{"compound": "BaCu₃", "space_group": "R-3m", "method": "DFT-r2SCAN", "plasma frequency [eV]": 4.13, "rms Fermi velocity [×10⁵ m/s]": 5.94, "resistivity times mean free path [×10⁻¹⁶ Ω m²]": 18.8, "lowest plasma frequency [eV]": 2.17, "highest plasma frequency [eV]": 4.82, "resistivity times mean free path along best axis [×10⁻¹⁶ Ω m²]": 14.9}
{"compound": "SrGdCuSe₃", "space_group": "Pnma", "method": "r²SCAN+rVV10", "electron density of states mass [m_e]": 0.78, "effective density of conduction states at 300 K [per cm³]": 1.7e+19, "distance to the next conduction band of its spin [eV]": 0.18, "hole mass [m_e]": 0.93, "hole density of states mass [m_e]": 1.1, "effective density of valence states at 300 K [per cm³]": 2.9e+19}
{"compound": "Ba3Sb4Se9", "space_group": "P21/c", "method": "r²SCAN+rVV10", "energy above hull [meV/atom]": 1, "cohesive energy [eV/atom]": 3.76, "density [g/cm³]": 5.46, "formation energy with spin-orbit coupling [eV/atom]": -1.120}
{"compound": "FePdPt", "space_group": "C2/c", "method": "DFT-r2SCAN", "field gradient Vzz (Fe) [×10²¹ V/m²]": -1.00, "field gradient's asymmetry (Fe)": 0.99, "field gradient Vzz (Pd) [×10²¹ V/m²]": 2.34, "field gradient's asymmetry (Pd)": 0.29, "quadrupole coupling size (Pd) [MHz]": 37.4, "highest NQR line (Pd) [MHz]": 11.0}
{"compound": "SrTiTeO₆", "space_group": "P-31c", "method": "DFT-r2SCAN", "mean Bader charge (Sr) [e]": 1.72, "mean Bader charge (Ti) [e]": 2.35, "mean Bader charge (Te) [e]": 3.44, "mean Bader charge (O) [e]": -1.25}
{"compound": "TlMgPuCl₆", "space_group": "P-31c", "method": "r²SCAN+rVV10", "calculated least direct gap [eV]": 1.09, "calculated band gap with spin-orbit coupling [eV]": 0.94}
{"compound": "GdRu₂B₂", "space_group": "Fddd", "method": "DFT-r2SCAN", "net magnetic moment [μB/atom]": 1.40}
{"compound": "KEuGeS₄", "space_group": "P2₁", "method": "r²SCAN+rVV10", "mean interband ε2 from 800 to 2500 nm": 3.1}
{"compound": "Ba₂ScAlSe₅", "space_group": "Cmc2₁", "method": "r²SCAN+rVV10", "elastic constant (C44) [GPa]": 17.0, "elastic constant (C55) [GPa]": 37.0, "elastic constant (C66) [GPa]": 28.9}
{"compound": "CsRbAl₂F₈", "space_group": "R-3", "method": "r²SCAN shifted to the HSE06 gap", "refractive index at long wavelengths": 1.35, "electronic permittivity": 1.83, "refractive index at 589 nm": 1.36, "birefringence at long wavelengths": 0.006, "birefringence at 589 nm": 0.006, "Abbe number": 110}
{"compound": "LiLa₂ScS₅", "space_group": "Cmc2₁", "method": "DFT-r2SCAN", "electron density of states mass [m_e]": 0.63, "effective density of conduction states at 300 K [per cm³]": 1.3e+19, "distance to the next conduction band [eV]": 0.71, "hole mass [m_e]": 1.4, "hole density of states mass [m_e]": 1.4, "effective density of valence states at 300 K [per cm³]": 3.9e+19}
{"compound": "Sr2FeGaO5", "space_group": "Cmc21", "method": "r²SCAN+U", "field gradient Vzz (Fe) [×10²¹ V/m²]": 4.88, "field gradient's asymmetry (Fe)": 0.22, "field gradient Vzz (Ga) [×10²¹ V/m²]": 6.17, "field gradient's asymmetry (Ga)": 0.41, "quadrupole coupling size (Ga) [MHz]": 25.5, "highest NQR line (Ga) [MHz]": 13.1}